Relaxed structures from a DFT study of an O vacancy near the interface of HfSiO4 on Si(001)

They can include metastable forms and reference structures, such as a clean host or a free molecule. Learned potentials proposed many of the starting structures, and made any amorphous part.

A periodic cell (H4Hf19O87Si123, charge +2), relaxed in r2SCAN:
233
Lattice="10.8885 0 0 0 10.8885 0 -1.2979 0.0441 32.6726" pbc="T T T"
O 1.202 3.959 0.041
O 3.569 6.826 0.013
O 9.238 1.452 0.113
Si 0.248 5.243 0.444
Si 4.806 5.79 0.43
Si 5.634 10.277 0.465
Si 8.096 2.52 0.613
Si 7.43 8.676 0.617
Si 10.346 0.37 0.653
Si 2.276 2.904 0.723
Si 2.553 7.945 0.713
Si 9.316 4.21 1.707
Si 6.479 1.272 1.764
Si 6.438 6.899 1.776
Si 3.84 9.551 1.845
Si 3.831 4.172 1.893
Si 9.193 9.597 1.862
Si 1.037 1.432 2.015
Si 1.1 6.751 2.045
Si 5.185 2.718 3.143
Si 7.88 5.517 3.07
Si 2.459 0.023 3.214
Si 10.557 8.202 3.207
Si 7.86 0.054 3.265
Si 10.574 2.87 3.261
Si 5.122 8.177 3.272
Si 2.499 5.456 3.373
Si 6.556 4.121 4.486
Si 9.183 6.849 4.548
Si 3.797 1.415 4.562
Si 9.221 1.459 4.586
Si 1.074 9.556 4.558
Si 6.498 9.565 4.606
Si 1.068 4.129 4.666
Si 3.815 6.857 4.685
Si 5.141 0.058 5.945
Si 10.607 0.069 5.904
Si 7.872 2.804 5.938
Si 5.212 5.463 5.931
Si 10.568 5.522 5.945
Si 2.435 2.744 5.968
Si 2.419 8.231 5.973
Si 7.859 8.202 5.952
Si 1.065 1.394 7.326
Si 6.509 1.432 7.287
Si 3.813 4.132 7.286
Si 9.229 4.15 7.319
Si 6.522 6.837 7.335
Si 1.047 6.873 7.307
Si 3.782 9.597 7.329
Si 9.242 9.593 7.268
Si 7.873 0.059 8.629
Si 2.436 5.505 8.629
Si 2.425 0.055 8.702
Si -0.297 2.779 8.673
Si 5.164 2.789 8.655
Si 7.884 5.496 8.705
Si -0.295 8.248 8.651
Si 5.145 8.217 8.678
Si 3.811 1.444 10.016
Si 9.203 1.412 10.019
Si 1.09 4.156 10.007
Si 3.765 6.858 10.034
Si 9.249 6.895 10.022
Si 6.529 9.594 10.021
Si 6.501 4.135 10.055
Si 1.056 9.573 10.05
Si -0.327 0.052 11.374
Si 5.166 0.083 11.37
Si 7.84 2.747 11.413
Si 2.475 2.821 11.367
Si -0.262 5.54 11.356
Si 5.138 5.517 11.4
Si 2.412 8.211 11.422
Si 7.889 8.237 11.394
Si 1.085 1.433 12.635
Si 9.238 4.174 12.65
Si 6.508 6.887 12.742
Si 3.811 9.61 12.715
Si 6.469 1.398 12.833
Si 3.805 4.166 12.802
Si 1.056 6.857 12.817
Si 9.226 9.593 12.791
Si -0.234 2.836 13.93
Si 2.409 0.085 14.015
Si 7.862 5.467 14.039
Si 5.191 8.313 14.106
Si 5.112 2.787 14.213
Si 2.458 5.527 14.186
Si -0.333 8.216 14.178
Si 7.835 10.898 14.185
Si 9.287 1.507 15.249
Si 1.047 4.117 15.443
Si 1.12 9.614 15.447
Si 3.635 1.427 15.509
Si 6.542 4.15 15.517
Si 3.882 6.93 15.484
Si 9.097 6.869 15.474
Si 6.526 9.544 15.688
Si -0.17 0.293 16.602
Si -0.541 5.311 16.647
Si 8.257 3.022 16.692
Si 5.608 5.94 16.706
Si 2.799 8.575 16.763
Si 4.903 10.856 16.808
Si 1.988 2.507 16.892
Si 7.32 7.588 16.908
O 9.304 4.18 17.203
O 0.833 1.365 17.441
O 3.865 9.693 17.553
H 9.836 10.549 17.641
O 0.164 6.013 17.948
O 5.358 0.9 18.096
O 8.024 2.174 18.075
H 5.204 5.569 18.086
O 2.23 8.095 18.243
O 2.369 3.014 18.395
O 7.639 7.542 18.525
Hf 0.837 7.176 19.299
O 3.18 0.658 19.645
Si 4.807 1.031 19.598
Hf 8.935 1.398 19.577
O -0.261 0.238 19.835
Hf 1.563 2.047 19.948
O 10.049 8.303 19.852
Hf 3.33 9.409 19.868
O 7.67 0.147 20.127
O 9.114 5.248 20.116
O 4.224 7.716 20.149
O -0.298 2.973 20.179
O 5.113 2.446 20.288
O 4.357 5.016 20.266
O 1.391 9.158 20.311
Hf 8.218 7.078 20.357
O 5.281 10.534 20.393
O 2.023 6.244 20.501
Si -0.153 9.65 20.541
Si 3.624 6.352 20.827
Si 4.224 3.605 21.048
Si 9.558 3.979 20.98
O 2.671 3.157 21.073
O 8.409 2.711 21.203
O 7.685 8.906 21.256
Si 6.701 10.287 21.366
O 6.896 6.278 21.712
O 1.45 0.882 21.91
O 3.282 9.77 22.029
O -0.561 9.803 22.083
O 9.332 7.167 22.258
O 6.985 0.7 22.381
O 3.875 6.536 22.4
O 4.826 3.916 22.541
O 9.947 4.498 22.458
O 5.845 9.306 22.584
Si 2.782 0.295 22.72
Si 7.904 1.99 22.712
O 3.909 1.393 22.875
Hf 7.46 8.028 23.172
Si 9.652 5.915 23.253
Hf 4.214 8.262 23.344
Hf 0.007 0.247 23.35
O 9.308 1.457 23.375
O 7.115 3.184 23.427
Hf 6.347 5.208 23.414
O 8.211 5.89 24.042
O 5.832 7.142 24.045
O 2.172 7.959 24.005
O 2.017 10.831 24.127
Hf 4.673 2.663 24.233
O 0.061 6.18 24.152
O 8.028 9.344 24.474
Si 1.396 6.779 24.844
O 5.69 1.162 24.96
O -0.163 10.029 24.988
O 5.542 4.454 25.21
O 2.466 5.597 25.155
O 4.084 9.197 25.188
O 3.067 3.053 25.328
Hf 1.887 9.37 25.789
Hf 8.958 10.175 25.935
Si 2.558 4.34 26.183
O 1.03 7.638 26.171
Si 5.985 1.029 26.519
Si 4.629 9.231 26.727
O 7.55 0.632 26.798
O -0.99 1.084 26.834
O 1.085 4.253 26.89
O 5.733 8.115 27.105
O 5.18 10.681 27.13
O 5.743 2.453 27.205
O 1.225 10.54 27.247
Hf 5.709 4.4 27.27
O 8.989 8.877 27.34
O 3.591 4.576 27.44
O 3.221 9.071 27.496
O 7.632 4.738 27.722
Si 0.253 0.747 27.782
O 1.165 1.996 28.327
Hf 8.43 1.128 28.631
Hf 0.617 4.086 28.74
O 5.174 6.122 28.679
Si 5.816 7.613 28.679
O 9.567 3.174 28.8
Si 8.493 8.797 28.893
O 3.563 0.831 29.024
Si 8.664 4.584 28.961
O -0.897 5.576 29.046
O -0.59 0.314 29.13
O 7.394 7.616 29.086
O 7.88 10.235 29.282
Si 2.331 1.678 29.535
O 5.274 3.769 29.482
O 1.64 5.698 29.613
O 4.919 8.567 29.596
Hf 3.673 5.016 29.719
Hf 3.369 9.789 29.717
O 7.175 2.023 29.761
O -1.052 8.498 29.797
O 2.409 3.285 29.863
O 1.641 8.768 29.925
O 7.748 4.495 30.304
Si 6.556 3.361 30.406
Hf 0.226 7.013 30.418
O 1.588 0.65 30.553
Hf 0.19 10.1 30.726
O 3.971 5.366 31.589
O 3.859 10.293 31.574
O -0.937 6.117 31.704
O 6.095 3.176 31.927
H 6.545 8.33 31.912
O 0.398 8.458 32.048
O -1.069 10.825 31.983
H 1.684 2.25 32.299

A periodic cell (H4Hf19O87Si123, charge +2), relaxed in r2SCAN:
233
Lattice="10.8885 0 0 0 10.8885 0 -1.2979 0.0441 32.6726" pbc="T T T"
O 1.152 3.937 0.015
O 3.528 6.808 0.009
O 9.184 1.427 0.077
Si 0.199 5.222 0.42
Si 4.766 5.773 0.408
Si 5.587 10.252 0.443
Si 10.295 0.352 0.636
Si 8.044 2.498 0.576
Si 7.38 8.645 0.597
Si 2.223 2.88 0.703
Si 2.501 7.925 0.689
Si 6.436 1.244 1.741
Si 9.268 4.177 1.686
Si 6.394 6.869 1.764
Si 3.791 9.524 1.825
Si 9.146 9.568 1.84
Si 3.788 4.142 1.865
Si 0.985 1.408 2.002
Si 1.053 6.724 2.023
Si 5.136 2.682 3.122
Si 7.832 5.479 3.055
Si 7.812 0.02 3.246
Si 10.52 2.838 3.25
Si 10.506 8.168 3.189
Si 2.408 10.879 3.196
Si 2.452 5.421 3.35
Si 5.07 8.142 3.255
Si 3.752 1.375 4.545
Si 6.51 4.077 4.472
Si 9.138 6.807 4.532
Si 1.028 9.515 4.541
Si 9.175 1.416 4.575
Si 1.024 4.091 4.649
Si 6.452 9.525 4.589
Si 3.769 6.815 4.67
Si 5.092 0.012 5.93
Si 10.562 0.02 5.893
Si 7.823 2.756 5.929
Si 5.163 5.416 5.918
Si 10.521 5.476 5.931
Si 7.811 8.156 5.936
Si 2.388 2.698 5.951
Si 2.37 8.184 5.96
Si 1.024 1.342 7.313
Si 6.462 1.377 7.279
Si 3.767 4.078 7.274
Si 9.187 4.098 7.311
Si 0.999 6.821 7.295
Si 6.479 6.785 7.322
Si 3.739 9.545 7.317
Si 9.199 9.536 7.256
Si 5.113 2.729 8.649
Si 2.387 5.447 8.616
Si 10.541 8.184 8.646
Si 7.83 10.885 8.617
Si -0.338 2.72 8.665
Si 7.838 5.439 8.698
Si 5.101 8.16 8.668
Si 2.381 10.887 8.695
Si 9.163 1.345 10.008
Si 3.769 1.38 10.02
Si 1.051 4.093 10.003
Si 6.457 4.07 10.046
Si 3.718 6.793 10.018
Si 9.204 6.826 10.03
Si 1.011 9.507 10.036
Si 6.494 9.525 10.013
Si 5.14 0.016 11.363
Si 7.801 2.678 11.4
Si 2.429 2.757 11.374
Si 5.084 5.446 11.386
Si -0.308 5.46 11.363
Si 2.365 8.14 11.406
Si 7.838 8.162 11.406
Si -0.374 10.863 11.364
Si 1.028 1.361 12.625
Si 9.192 4.085 12.663
Si 6.446 6.796 12.746
Si 3.781 9.531 12.684
Si 6.449 1.33 12.831
Si 3.775 4.097 12.811
Si 1.016 6.782 12.811
Si 9.185 9.518 12.799
Si -0.308 2.72 13.956
Si 7.796 5.365 14.045
Si 2.39 10.905 13.962
Si 5.121 8.221 14.105
Si 5.112 2.725 14.219
Si 2.41 5.449 14.188
Si -0.376 8.128 14.179
Si 7.808 10.833 14.203
Si 9.257 1.396 15.351
Si 0.998 4.014 15.42
Si 1.116 9.549 15.377
Si 3.623 1.349 15.459
Si 3.83 6.834 15.513
Si 9.031 6.761 15.461
Si 6.545 4.041 15.592
Si 6.475 9.46 15.656
Si -0.126 0.173 16.629
Si -0.58 5.215 16.62
Si 5.575 5.853 16.724
Si 2.727 8.505 16.744
Si 2.006 2.43 16.847
Si 4.867 10.78 16.774
Si 8.25 2.888 16.854
Si 7.263 7.528 16.887
O 9.329 4.072 17.346
O 0.89 1.276 17.42
O 3.813 9.639 17.532
O 0.23 6.13 17.706
H 10.024 10.299 17.667
O 5.33 0.826 18.066
H 5.18 5.517 18.113
O 8.04 2.002 18.242
O 2.082 8.171 18.232
O 2.419 2.964 18.338
O 7.555 7.585 18.522
Hf 0.526 7.242 19.238
O 3.173 0.638 19.645
Si 4.778 1.043 19.554
O 9.845 8.678 19.729
Hf 3.146 9.384 19.727
O -0.325 0.563 19.8
Hf 1.565 2.083 19.909
Hf 9.094 2.096 19.893
O 9.793 6.057 20.037
O -0.124 3.375 20.106
O 5.09 2.485 20.179
O 4.267 5.067 20.224
O 4.101 7.749 20.156
O 1.237 9.304 20.217
O 1.857 6.299 20.282
O 8.369 3.858 20.413
Hf 8.171 7.417 20.368
Si -0.249 9.931 20.442
O 5.368 10.615 20.386
Si 9.762 4.592 20.741
Si 3.421 6.365 20.726
Si 4.219 3.637 20.971
O 2.684 3.163 21.058
O 7.485 9.157 21.289
O 6.988 6.338 21.621
Si 6.323 10.251 21.672
O 1.375 0.95 21.841
O 9.261 1.691 21.91
O 3.159 9.747 21.973
O -0.645 9.955 21.999
O 6.913 0.757 22.213
O 9.987 4.847 22.316
O 3.491 6.487 22.318
O 9.225 7.457 22.39
O 4.866 3.872 22.468
Si 2.657 0.28 22.657
O 5.607 9.322 22.785
O 3.837 1.328 22.867
Si 8 1.741 22.981
O 7.386 3.196 23.232
Hf -0.173 0.382 23.297
Hf 6.46 5.057 23.309
Si 9.594 6.127 23.259
Hf 7.286 7.991 23.26
Hf 3.939 8.136 23.303
O 5.632 6.973 23.85
O 8.147 5.975 24.034
O 1.955 7.981 23.976
O 1.84 10.875 24.046
O 8.845 0.989 24.176
Hf 4.495 2.698 24.184
O -0.093 6.24 24.293
O 7.753 9.222 24.633
O 5.76 1.36 24.853
Si 1.266 6.825 24.912
O -0.277 10.037 24.893
O 5.57 4.388 25.082
O 3.889 9.121 25.13
O 2.367 5.659 25.159
O 2.924 3.11 25.29
Hf 1.737 9.44 25.745
Hf 8.838 10.365 25.785
Si 2.455 4.393 26.18
O 0.967 7.696 26.237
Si 5.9 1.123 26.44
Si 4.495 9.267 26.642
O 7.418 0.723 26.85
O 9.801 1.186 26.876
O 1 4.297 26.902
O 5.017 10.76 26.867
O 5.625 8.18 27.023
O 5.517 2.503 27.147
Hf 5.649 4.434 27.21
O 1.144 10.65 27.166
O 8.94 9.173 27.333
O 3.535 4.632 27.385
O 3.127 9.157 27.48
O 7.571 4.7 27.694
Si 0.165 0.806 27.782
O 1.105 2.034 28.338
Hf 8.36 1.12 28.646
O 5.132 6.167 28.605
Si 5.762 7.668 28.59
O 9.516 3.196 28.846
Hf 0.55 4.104 28.76
O 7.353 7.679 28.939
Si 8.442 8.891 28.851
O 3.529 0.858 28.993
Si 8.599 4.594 28.951
O -0.972 5.602 29.017
O -0.635 0.328 29.135
O 5.212 3.825 29.443
O 7.798 10.272 29.384
Si 2.297 1.705 29.513
O 4.877 8.608 29.534
O 1.574 5.722 29.603
O 7.088 2.078 29.702
Hf 3.621 5.066 29.684
Hf 3.314 9.813 29.684
O 2.381 3.316 29.842
O -1.114 8.521 29.758
O 1.59 8.784 29.896
O 7.668 4.543 30.285
Si 6.483 3.403 30.376
Hf 0.139 7.028 30.387
O 1.566 0.655 30.523
Hf 0.155 10.109 30.702
O 3.933 5.383 31.556
O 3.816 10.284 31.553
O -0.994 6.1 31.681
O 6.039 3.175 31.899
H 6.492 8.291 31.893
O 0.35 8.439 32.02
O -1.091 10.815 31.982
H 1.624 2.221 32.279

A periodic cell (H4Hf19O87Si123, charge +2), relaxed in r2SCAN:
233
Lattice="10.8885 0 0 0 10.8885 0 -1.2979 0.0441 32.6726" pbc="T T T"
O 1.192 3.962 0.043
O 9.233 1.45 0.13
O 3.588 6.845 0.07
Si 0.241 5.254 0.414
Si 4.815 5.796 0.415
Si 5.616 10.267 0.41
Si 8.094 2.524 0.612
Si 7.422 8.668 0.585
Si 10.343 0.365 0.652
Si 2.269 2.906 0.713
Si 2.532 7.958 0.68
Si 6.47 1.255 1.738
Si 9.322 4.205 1.703
Si 6.444 6.896 1.766
Si 3.831 9.55 1.822
Si 9.178 9.587 1.846
Si 3.832 4.17 1.876
Si 1.032 1.433 2.013
Si 1.094 6.752 2.026
Si 5.179 2.701 3.123
Si 7.878 5.508 3.063
Si 2.456 0.015 3.201
Si 10.545 8.191 3.192
Si 7.844 0.041 3.251
Si 10.567 2.866 3.262
Si 5.113 8.171 3.252
Si 2.491 5.448 3.354
Si 3.8 1.396 4.546
Si 6.557 4.097 4.465
Si 9.185 6.829 4.536
Si 1.072 9.537 4.536
Si 9.217 1.435 4.568
Si 6.495 9.542 4.588
Si 1.075 4.113 4.654
Si 3.817 6.838 4.663
Si 5.138 0.034 5.94
Si 10.603 0.04 5.897
Si 7.866 2.779 5.934
Si 5.21 5.437 5.922
Si 10.566 5.499 5.942
Si 7.855 8.178 5.946
Si 2.437 2.719 5.962
Si 2.413 8.207 5.962
Si 1.072 1.358 7.307
Si 6.515 1.393 7.275
Si 3.821 4.095 7.274
Si 9.236 4.115 7.307
Si 1.053 6.839 7.294
Si 6.529 6.8 7.319
Si 3.786 9.561 7.311
Si 9.248 9.553 7.255
Si 7.878 0.015 8.632
Si 2.44 5.467 8.63
Si 2.426 0.016 8.704
Si -0.29 2.738 8.674
Si 5.164 2.746 8.661
Si 7.885 5.457 8.711
Si -0.298 8.203 8.658
Si 5.148 8.178 8.678
Si 3.822 1.387 10.016
Si 9.217 1.362 10.007
Si 1.106 4.104 10
Si 6.511 4.082 10.047
Si 3.775 6.811 10.023
Si 9.254 6.842 10.027
Si 1.069 9.517 10.039
Si 6.539 9.54 10.012
Si 5.181 0.025 11.387
Si 7.85 2.689 11.419
Si 2.487 2.772 11.392
Si -0.253 5.476 11.37
Si 5.14 5.46 11.407
Si 2.424 8.159 11.432
Si 7.883 8.178 11.421
Si -0.32 10.882 11.379
Si 1.103 1.359 12.626
Si 9.247 4.102 12.653
Si 3.837 9.54 12.715
Si 6.491 1.34 12.836
Si 3.836 4.106 12.819
Si 1.076 6.787 12.81
Si 6.495 6.816 12.756
Si 9.232 9.538 12.789
Si 2.443 0.029 14.027
Si -0.243 2.736 13.959
Si 7.857 5.379 14.065
Si 2.474 5.463 14.212
Si -0.317 8.152 14.168
Si 5.172 8.224 14.158
Si 7.846 10.842 14.216
Si 5.162 2.733 14.251
Si 9.307 1.411 15.309
Si 1.068 4.016 15.408
Si 9.09 6.81 15.429
Si 1.151 9.534 15.395
Si 3.683 1.374 15.504
Si 6.614 4.048 15.595
Si 3.861 6.849 15.556
Si 6.535 9.468 15.683
Si -0.136 0.151 16.619
Si -0.486 5.287 16.609
Si 5.619 5.842 16.738
Si 2.738 8.512 16.845
Si 4.91 10.775 16.844
Si 2.009 2.42 16.911
Si 8.376 2.923 16.863
Si 7.33 7.51 16.93
O 9.379 4.176 17.241
O 0.907 1.237 17.323
O 3.856 9.626 17.482
H 9.992 10.296 17.648
O 0.326 6.177 17.671
O 5.385 0.78 18.128
H 5.229 5.477 18.12
O 8.25 2.022 18.173
O 2.062 8.193 18.279
O 2.36 2.964 18.378
O 7.643 7.505 18.523
Hf 0.593 7.153 19.338
O 3.171 0.632 19.617
Si 4.807 0.98 19.631
O 9.914 8.541 19.783
O -0.325 0.434 19.867
Hf 1.547 2.106 20.049
O 9.834 5.861 20.031
O 4.166 7.719 20.048
Hf 3.217 9.417 19.997
Hf 8.836 1.701 20.076
O 5.116 2.439 20.22
O -0.098 3.24 20.21
O 4.378 5.042 20.255
O 1.972 6.222 20.302
O 1.274 9.188 20.347
O 7.508 0.362 20.362
Hf 8.25 7.259 20.42
O 8.339 3.624 20.518
Si -0.227 9.818 20.519
O 5.206 10.523 20.512
Si 3.541 6.361 20.723
Si 9.733 4.378 20.773
Si 4.295 3.619 21.021
O 2.744 3.187 21.111
O 7.597 8.955 21.311
Si 6.625 10.337 21.51
O 7.082 6.177 21.692
O 1.424 0.931 21.878
O 3.178 9.744 22.079
O -0.589 9.866 22.087
O 9.348 1.613 22.235
O 9.982 4.723 22.341
O 3.617 6.588 22.299
O 9.311 7.345 22.368
O 4.956 3.864 22.509
O 5.727 9.2 22.634
Si 2.694 0.289 22.737
O 6.924 0.528 22.722
O 3.851 1.359 22.895
Hf 7.348 7.957 23.235
Hf -0.162 0.391 23.291
Si 9.686 6.033 23.259
Si 8.074 1.53 23.372
Hf 6.63 4.941 23.382
Hf 4.16 8.142 23.387
O 7.388 3.041 23.474
O 5.744 6.917 23.935
O 2.093 8.024 24.044
O 8.279 5.904 24.1
O 1.867 10.913 24.114
Hf 4.534 2.687 24.215
O 0.072 6.19 24.207
O 7.832 9.169 24.646
Si 1.348 6.859 24.909
O -0.288 10.141 24.957
O 5.535 1.259 25.062
O 5.617 4.354 25.179
O 2.469 5.73 25.25
O 3.986 9.263 25.175
O 2.964 3.155 25.315
Hf 1.758 9.472 25.739
Hf 8.797 10.408 25.76
Si 2.505 4.428 26.21
O 0.933 7.738 26.205
Si 5.854 1.106 26.614
Si 4.533 9.273 26.7
O 7.433 0.785 26.867
O 9.817 1.242 26.888
O 1.037 4.335 26.917
O 5.615 8.122 27.045
Hf 5.684 4.426 27.225
O 1.195 10.68 27.204
O 5.126 10.687 27.18
O 5.557 2.5 27.332
O 8.936 9.246 27.348
O 3.562 4.624 27.457
O 3.139 9.132 27.506
O 7.6 4.723 27.732
Si 0.186 0.836 27.768
O 1.115 2.066 28.359
Hf 8.39 1.162 28.647
Si 5.784 7.657 28.615
O 5.182 6.148 28.663
Hf 0.578 4.134 28.763
O 9.55 3.24 28.881
Si 8.446 8.946 28.854
O 3.513 0.879 29.032
Si 8.623 4.63 28.981
O -0.95 5.648 29.041
O 7.371 7.723 28.97
O -0.613 0.358 29.134
O 7.82 10.323 29.422
Si 2.286 1.732 29.545
O 5.224 3.822 29.55
O 1.598 5.756 29.628
O 4.882 8.584 29.566
Hf 3.334 9.811 29.63
Hf 3.657 5.066 29.689
O 7.163 2.108 29.786
O -1.103 8.557 29.759
O 2.379 3.341 29.883
O 1.595 8.814 29.892
O 7.702 4.588 30.328
Hf 0.147 7.055 30.348
Si 6.53 3.432 30.425
O 1.548 0.709 30.577
Hf 0.172 10.14 30.68
O 3.831 10.296 31.541
O 3.968 5.404 31.584
O -0.966 6.135 31.696
H 6.556 8.3 31.895
O 6.096 3.223 31.962
O 0.39 8.457 32.022
O -1.055 10.812 32.014
H 1.677 2.239 32.303

A periodic cell (H4Hf19O87Si123, charge +1, net moment 1 μB), relaxed in r2SCAN:
233
Lattice="10.8885 0 0 0 10.8885 0 -1.2979 0.0441 32.6726" pbc="T T T"
O 1.203 3.96 0.045
O 9.24 1.445 0.132
O 3.59 6.841 0.066
Si 0.248 5.248 0.428
Si 4.819 5.794 0.426
Si 5.623 10.266 0.42
Si 8.101 2.518 0.621
Si 7.428 8.666 0.599
Si 10.349 0.361 0.66
Si 2.278 2.905 0.723
Si 2.539 7.954 0.69
Si 6.478 1.253 1.75
Si 9.329 4.2 1.714
Si 6.45 6.891 1.776
Si 3.838 9.548 1.83
Si 3.839 4.168 1.888
Si 9.186 9.584 1.858
Si 1.04 1.428 2.019
Si 1.101 6.749 2.035
Si 5.187 2.699 3.134
Si 7.886 5.504 3.072
Si 2.464 0.013 3.209
Si 10.553 8.187 3.202
Si 7.853 0.037 3.261
Si 10.577 2.859 3.27
Si 5.12 8.167 3.261
Si 2.499 5.446 3.365
Si 6.562 4.097 4.479
Si 9.19 6.828 4.548
Si 1.079 9.537 4.548
Si 3.805 1.396 4.559
Si 9.223 1.435 4.582
Si 6.499 9.543 4.601
Si 1.079 4.113 4.665
Si 3.821 6.839 4.677
Si 5.144 0.033 5.947
Si 10.611 0.04 5.905
Si 7.875 2.777 5.942
Si 5.215 5.437 5.929
Si 10.573 5.497 5.949
Si 2.442 2.719 5.969
Si 2.421 8.206 5.972
Si 7.861 8.177 5.953
Si 1.075 1.361 7.321
Si 6.518 1.397 7.288
Si 3.823 4.099 7.285
Si 9.239 4.119 7.32
Si 1.054 6.841 7.306
Si 6.53 6.804 7.331
Si 3.789 9.565 7.326
Si 9.251 9.556 7.266
Si 7.882 0.017 8.636
Si 2.443 5.469 8.634
Si 2.431 0.019 8.711
Si -0.286 2.741 8.679
Si 5.169 2.749 8.665
Si 7.889 5.459 8.715
Si -0.294 8.205 8.663
Si 5.152 8.18 8.684
Si 3.824 1.396 10.026
Si 9.218 1.368 10.018
Si 1.107 4.11 10.012
Si 3.774 6.815 10.033
Si 9.255 6.848 10.038
Si 1.067 9.524 10.049
Si 6.542 9.545 10.024
Si 6.511 4.089 10.057
Si 5.185 0.031 11.388
Si 7.851 2.694 11.421
Si 2.491 2.776 11.393
Si -0.251 5.481 11.373
Si 5.142 5.465 11.409
Si 2.424 8.163 11.433
Si 7.887 8.184 11.425
Si -0.317 10.888 11.381
Si 1.103 1.369 12.634
Si 9.248 4.107 12.661
Si 3.836 9.549 12.72
Si 6.493 1.347 12.846
Si 3.836 4.113 12.827
Si 1.074 6.796 12.82
Si 6.497 6.822 12.764
Si 9.234 9.548 12.8
Si 2.445 0.034 14.022
Si -0.239 2.743 13.953
Si 7.857 5.385 14.062
Si 2.473 5.468 14.211
Si -0.316 8.162 14.172
Si 5.174 8.233 14.152
Si 7.85 10.852 14.221
Si 5.162 2.738 14.253
Si 9.314 1.426 15.318
Si 1.064 4.023 15.416
Si 9.091 6.813 15.435
Si 1.157 9.546 15.405
Si 3.681 1.374 15.511
Si 6.615 4.054 15.599
Si 3.865 6.857 15.554
Si 6.533 9.476 15.691
Si -0.125 0.169 16.624
Si -0.489 5.292 16.6
Si 5.624 5.854 16.732
Si 2.745 8.514 16.838
Si 4.911 10.778 16.842
Si 2.016 2.431 16.903
Si 8.374 2.938 16.855
Si 7.33 7.52 16.921
O 9.377 4.188 17.255
O 0.911 1.252 17.357
O 3.858 9.629 17.51
H 9.996 10.311 17.649
O 0.325 6.18 17.673
O 5.385 0.789 18.127
H 5.236 5.497 18.117
O 8.244 2.039 18.175
O 2.079 8.187 18.285
O 2.373 2.978 18.375
O 7.64 7.508 18.523
Hf 0.593 7.154 19.329
O 3.171 0.635 19.619
Si 4.806 0.982 19.627
O 9.915 8.542 19.781
O -0.328 0.441 19.867
Hf 3.215 9.409 19.944
Hf 1.542 2.101 20.017
O 9.832 5.864 20.033
Hf 8.833 1.711 20.061
O 4.167 7.716 20.072
O 5.115 2.438 20.226
O -0.104 3.24 20.204
O 4.368 5.039 20.259
O 1.964 6.224 20.309
O 1.276 9.2 20.331
O 7.515 0.364 20.358
Hf 8.249 7.262 20.407
O 8.337 3.629 20.528
Si -0.226 9.822 20.51
O 5.21 10.522 20.502
Si 3.533 6.357 20.732
Si 9.734 4.38 20.771
Si 4.282 3.613 21.018
O 2.734 3.176 21.102
O 7.597 8.956 21.306
Si 6.626 10.34 21.499
O 7.079 6.18 21.691
O 1.421 0.931 21.87
O 3.179 9.74 22.06
O -0.588 9.864 22.08
O 9.347 1.616 22.238
O 9.99 4.726 22.34
O 3.608 6.574 22.311
O 9.307 7.347 22.372
O 4.944 3.863 22.508
O 5.729 9.203 22.63
Si 2.693 0.281 22.717
O 6.922 0.528 22.716
O 3.848 1.355 22.895
Hf 7.343 7.959 23.226
Hf -0.16 0.393 23.277
Si 9.682 6.032 23.258
Si 8.069 1.531 23.368
Hf 6.621 4.947 23.372
Hf 4.151 8.15 23.367
O 7.374 3.039 23.471
O 5.739 6.92 23.925
O 2.087 8.022 24.038
O 8.275 5.894 24.097
O 1.871 10.903 24.1
Hf 4.537 2.682 24.209
O 0.064 6.19 24.214
O 7.836 9.162 24.647
Si 1.344 6.859 24.907
O -0.286 10.146 24.951
O 5.541 1.256 25.06
O 5.616 4.355 25.181
O 3.985 9.252 25.17
O 2.968 3.155 25.313
O 2.463 5.729 25.252
Hf 1.76 9.474 25.729
Hf 8.8 10.408 25.752
Si 2.509 4.426 26.211
O 0.933 7.742 26.203
Si 5.857 1.101 26.612
Si 4.531 9.266 26.697
O 7.435 0.781 26.87
O -1.069 1.242 26.891
O 1.042 4.328 26.923
O 5.615 8.116 27.043
Hf 5.686 4.421 27.224
O 1.205 10.691 27.189
O 5.127 10.681 27.173
O 5.556 2.495 27.331
O 8.944 9.25 27.347
O 3.566 4.623 27.457
O 3.14 9.13 27.505
O 7.605 4.715 27.733
Si 0.192 0.833 27.767
O 1.117 2.062 28.366
Hf 8.397 1.153 28.648
Si 5.789 7.653 28.612
O 5.188 6.143 28.665
Hf 0.583 4.131 28.769
O 9.555 3.233 28.885
Si 8.456 8.941 28.852
O 3.515 0.876 29.035
Si 8.627 4.622 28.983
O -0.947 5.64 29.044
O 7.379 7.718 28.961
O -0.604 0.345 29.131
O 7.827 10.315 29.423
Si 2.289 1.728 29.552
O 5.228 3.816 29.554
O 1.602 5.752 29.634
O 4.891 8.582 29.564
Hf 3.343 9.809 29.641
Hf 3.664 5.062 29.699
O 7.166 2.103 29.78
O -1.096 8.549 29.76
O 2.385 3.337 29.886
O 1.605 8.814 29.898
O 7.705 4.581 30.328
Si 6.534 3.423 30.429
Hf 0.153 7.049 30.364
O 1.551 0.706 30.583
Hf 0.177 10.134 30.689
O 3.841 10.293 31.545
O 3.971 5.4 31.589
O -0.962 6.127 31.702
H 6.558 8.3 31.906
O 6.104 3.212 31.965
O 0.395 8.452 32.026
O -1.055 10.809 32.014
H 1.691 2.243 32.312
